First-principles data

According to hybrid DFT (HSE06), NbCuNi (space group Pma2, #28) (remark: doubtful: it includes the strain energy of another functional's geometry) has an E_form of 0.1 eV per atom. According to revTPSS, Ti3Pt2NiSi3 (space group Cc, #9) (remark: doubtful: it includes the strain energy of another functional's geometry) has an energy difference ΔE with respect to the Imm2 ordered configuration of 0.266 meV/atom. At the hybrid DFT (HSE06) level, Cu2ZnSiS4 (space group Pmn21) (+1.5% uniaxial strain along [001]) shows a strong-absorption edge at α = 10 × 10⁴ cm⁻¹ of 4.163 eV, a reflectance R at λ = 589 nm of 18.08 %, an index of refraction at 589 nm of 2.479, an absorption index k at 589 nm of 0.000, an index of refraction at 193 nm of 2.645 and an absorption index k at 193 nm of 1.307. At the DFT (r2SCAN) level, In3GaAs3P (space group P4/mmm, #123) (-2.4% (001) biaxial strain) shows a unit-cell parameter a of 3.842 angstrom, a c-axis length of 11.26 angstrom, a D_calc of 6.691 g/cm3, a ⟨d_NN⟩ of 2.709 angstrom, a d_min(As–first shell) of 2.692 angstrom and a distance from As to its farthest first-shell neighbor of 2.940 angstrom.